Computed values

crystal, space group, system, theory, remark, result
ZrSnS2TeSe, -, freestanding sheet, DFT (PBEsol), doubtful, density of states within about 0.4 eV of the Fermi level 0.248 states/eV per atom; energy of mixing from ZrSnS2Se2 and ZrSnS2Te2 as such sheets 5.430 meV/atom
Ga3AsSb2, P3m1, "neutral H(i) defect, 24-atom cell", DFT (PBEsol), -, density of states within about 0.4 eV of the Fermi level 0.123 states/eV per atom
MgYAg, P31m, "Ca substituting for Y, 1 in 9", DFT (PBEsol), -, density of states within about 0.4 eV of the Fermi level 0.830 states/eV per atom
Ba2NbTiO6, P4/mmm, "neutral Va(O) defect (next to 2 Nb), 30-atom cell", DFT (PBEsol), -, density of states within about 0.4 eV of the Fermi level 0.322 states/eV per atom
CSi3, P21/m, -, DFT (PBEsol), -, density of states within about 0.4 eV of the Fermi level 0.200 states/eV per atom; highest zone-centre vibration of the computed cell 812.9 cm⁻¹
HfTiN2, P-3m1, "C(N) defect, 25% C", optB88-vdW, -, density of states within about 0.4 eV of the Fermi level 0.312 states/eV per atom
BiTaS4, Cm, "neutral Va(Ta) defect, 36-atom cell", r2SCAN+D3(BJ), -, density of states within about 0.4 eV of the Fermi level 0.195 states/eV per atom
AgW, Pm-3m, -, DFT (PBE), -, density of states within about 0.4 eV of the Fermi level 1.070 states/eV per atom
LaCu2Ge2, I4/mmm, "Ru(Cu) defect, 1 in 10", r2SCAN meta-GGA, -, density of states within about 0.4 eV of the Fermi level 0.339 states/eV per atom
MnFe3, Cmmm, -, DFT (PBE), -, density of states within about 0.4 eV of the Fermi level 1.105 states/eV per atom; spin polarisation near the Fermi level 41.39 %; largest spin moment on one atom 2.297 μB
Ti2CuZnSi4, P-4m2, -, optB88-vdW, -, density of states within about 0.4 eV of the Fermi level 0.245 states/eV per atom
Ti2CN, R-3m, -, DFT (PBEsol), -, density of states within about 0.4 eV of the Fermi level 0.307 states/eV per atom
Ta2VN3, P-6, -, AM05, -, density of states within about 0.4 eV of the Fermi level 0.283 states/eV per atom
AlVC2, P3m1, -, DFT (PBEsol), -, density of states within about 0.4 eV of the Fermi level 0.336 states/eV per atom
beta-brass (CuZn), Pm-3m, -, optB86b-vdW, doubtful, density of states within about 0.4 eV of the Fermi level 0.247 states/eV per atom
Ta2O2F3, C2/c, "neutral Ta vacancy, 28-atom cell", r2SCAN+SOC, doubtful, density of states within about 0.4 eV of the Fermi level 0.288 states/eV per atom
Pt5Ni3Ge2Si6, Pm, -, r2SCAN meta-GGA, -, density of states within about 0.4 eV of the Fermi level 0.280 states/eV per atom
MoN, P63/mmc, "O substituting for N, 1 in 16", DFT (PBE), -, density of states within about 0.4 eV of the Fermi level 0.441 states/eV per atom
In6Al2N7As, Cm, "Mg(In) defect (site 5 of 6), 1 in 12", DFT (PBE), -, density of states within about 0.4 eV of the Fermi level 0.041 states/eV per atom
CoNi3O4, Cmmm, "Fe(Co) defect, 1 in 4", r2SCAN meta-GGA, -, density of states within about 0.4 eV of the Fermi level 0.150 states/eV per atom; spin polarisation near the Fermi level -98.51 %; net spin moment of the cell 37 μB; largest spin moment on one atom 3.646 μB
AgCu5Sn2, Pmm2, -, DFT (PBE), -, density of states within about 0.4 eV of the Fermi level 0.262 states/eV per atom
TaNbC2, P3m1, -, MS2, -, density of states within about 0.4 eV of the Fermi level 0.732 states/eV per atom
η2-AlCu, -, "neutral Al(Cu) defect (site 1 of 3), 30-atom cell", DFT (PBE), -, density of states within about 0.4 eV of the Fermi level 0.234 states/eV per atom
Zr2Ge2SeS, P4mm, -, DFT-LDA, doubtful, density of states within about 0.4 eV of the Fermi level 0.199 states/eV per atom
Pt2IrNiSi4, Pm, -, r2SCAN meta-GGA, -, density of states within about 0.4 eV of the Fermi level 0.223 states/eV per atom
Sn2GeC, P-4m2, -, r2SCAN+rVV10, -, density of states within about 0.4 eV of the Fermi level 0.167 states/eV per atom
W, Im-3m, "Hf substituting for W, 1 in 32", SCAN, -, density of states within about 0.4 eV of the Fermi level 0.391 states/eV per atom
NaLiMo2O6, R32, -, DFT (PBE), -, density of states within about 0.4 eV of the Fermi level 0.245 states/eV per atom
Fe2B, I4/mcm, "neutral Fe vacancy, 24-atom cell", r2SCAN meta-GGA, -, density of states within about 0.4 eV of the Fermi level 0.472 states/eV per atom; spin polarisation near the Fermi level -31.97 %; net spin moment of the cell 33.43 μB; largest spin moment on one atom 2.554 μB
TaTi3Si4, Pmmm, "neutral Va(Si) defect (site 2 of 2), 32-atom cell", DFT (PBEsol), -, density of states within about 0.4 eV of the Fermi level 0.650 states/eV per atom
LiRuZn2, Fm-3m, "neutral Va(Zn) defect, 32-atom cell", DFT (PBE), -, density of states within about 0.4 eV of the Fermi level 0.601 states/eV per atom
Cd2NF, R-3m, -, DFT (PBEsol), doubtful, density of states within about 0.4 eV of the Fermi level 0.130 states/eV per atom